Simulation summary

At the r2SCAN level, Au migration by the interstitial mechanism in InP in F-43m (zinc-blende, charge +1) shows an Em (3D) of 0.66 eV.